bare Mo(110) slab, MoO2Cl2 adsorbed on a full inhibitor layer of CF3C2H4SH (bound by CF3C2H4SH → C3H4SF3* + ½ H2; 5.9 per nm²), surface cell area 1.54 nm², p = 10 Pa / transition-state theory on optB88-vdW//r²SCAN+rVV10 (remark: not checked against measurements; it binds more strongly between the inhibitors; its electronic state is in doubt; with estimated vibrations) / base-10 logarithm of the equilibrium fractional coverage of the intact adsorbate at 400 °C, without reactions -10.4
bare Cu(110) slab, reaction HfCl4 → HfCl3* + Cl* at a full inhibitor layer of butanethiol (bound by BuSH → C4H9S* + ½ H2; 5.6 per nm²), less one molecule per cell,, lateral cell area: 1.08 nm² / r²SCAN+rVV10 (remark: the inhibitors move aside, over an unknown barrier) / Hf–Cl distance between the reacting atoms in the transition state 3.07 Å / Hf–Cu distance between the reacting atoms in the transition state 2.90 Å / Cl–Cu distance between the reacting atoms in the transition state 2.79 Å
bare Ru(10$\bar{1}$0) slab, reaction C5H14NSi* → CH2* + C4H12NSi* at a full inhibitor layer of (dimethylamino)trimethylsilane (bound by SiMe3(NMe2) → SiC5H14N* + ½ H2; 2.2 per nm²), lateral cell area: 0.92 nm² / rev-vdW-DF2//r²SCAN+rVV10 (remark: r2SCAN+rVV10 missed its lab check on layers' densities and losses; its electronic state is in doubt; r2SCAN+rVV10's magnetism here may be an artefact; the products may lie far above their lowest places) / ΔE$_r$ (products adsorbed on the surface) -0.29 eV
amorphous HfO$_2$ surface bearing 6.7 OH groups per nm², reaction [C7H17NO2Si]H* + Hf(NMe2)4 → [C7H17NO2Si]Hf(NMe2)3* + HNMe2 (Hf(NMe2)4 = tetrakis(dimethylamido)hafnium) at a full inhibitor layer of (3-aminopropyl)triethoxysilane (bound by APTES + H* → SiC7H18NO2* + C2H6O; 1.7 per nm²), less one molecule per cell,, surface cell area 1.19 nm², p = 10 Pa / transition-state theory on r²SCAN+rVV10 (remark: not checked against measurements; one patch of a glass that a learned potential made; the reference layer relaxed to a lower form; with estimated vibrations) / base-10 logarithm of the per-site net rate in s⁻¹ at 150 °C, assuming no competing reactions -8.2 / base-10 logarithm of the per-site net rate in s⁻¹ at 250 °C, assuming no competing reactions -7.6 / base-10 logarithm of the per-site net rate in s⁻¹ at 350 °C, assuming no competing reactions -7.2
bare W(110) slab, reaction Hf(NMe2)4 → C8H23HfN4* + H* (by C-H scission; Hf(NMe2)4 = tetrakis(dimethylamido)hafnium) at a full inhibitor layer of (tert-butyl)(dimethylamino)dimethylsilane (bound by SiMe2(tBu)(NMe2) → SiC8H20N* + ½ H2; 2.0 per nm²), less one molecule per cell,, surface cell area 1.48 nm², p = 10 Pa / transition-state theory on rev-vdW-DF2//r²SCAN+rVV10 (remark: not checked against measurements; an unconfirmed saddle; with estimated vibrations) / base-10 logarithm of the per-site net rate in s⁻¹ at 150 °C, assuming no competing reactions -1.1 / base-10 logarithm of the per-site net rate in s⁻¹ at 250 °C, assuming no competing reactions -2.2 / base-10 logarithm of the per-site net rate in s⁻¹ at 350 °C, assuming no competing reactions -2.9
amorphous WO3 with 4.1 OH per nm² (a model of tungsten's native oxide), carrying the product of O-H* + Ru(C6H6)(chd) → O-Ru(C6H6)(chd·H)*, H2 adsorbed, 1.46 nm² cell, gas at 10 Pa / transition-state theory on optB88-vdW//r²SCAN+rVV10 (remark: not checked against measurements; one patch of a glass that a learned potential made) / base-10 logarithm of the equilibrium fractional coverage of the intact adsorbate at 250 °C, without reactions -6.6
amorphous Si2N2O with 1.7 NH2, 3.4 OH and 3.4 NH per nm², (1-ethyl-1,4-cyclohexadiene)(ethylbenzene)ruthenium adsorbed, 1.18 nm² cell, gas at 10 Pa / transition-state theory on optB88-vdW//r²SCAN+rVV10 (remark: not checked against measurements; one patch of a glass that a learned potential made; the slab has a lower form) / base-10 logarithm of the equilibrium fractional coverage of the intact adsorbate at 250 °C, without reactions -3.9
clean TiN(100), reaction C4H12NSi* → CH3* + C3H9NSi* at a full inhibitor layer of bis(dimethylamino)dimethylsilane (bound by SiMe2(NMe2)2 → SiC4H12N* + C2H6N*; 1.1 per nm²), lateral cell area: 1.78 nm² / transition-state theory on r²SCAN+rVV10 (remark: this method missed its lab check on layers' densities and losses; faster ways of decomposing weren't searched; the product can fall back, so it assumes a further step that takes 1 s; the products may lie far above their lowest places; with estimated vibrations) / base-10 logarithm of the per-site net rate in s⁻¹ at 150 °C, assuming no competing reactions -16.8 / base-10 logarithm of the per-site net rate in s⁻¹ at 250 °C, assuming no competing reactions -13.7 / base-10 logarithm of the per-site net rate in s⁻¹ at 350 °C, assuming no competing reactions -11.6 / base-10 logarithm of the per-site net rate in s⁻¹ at 450 °C, assuming no competing reactions -10.1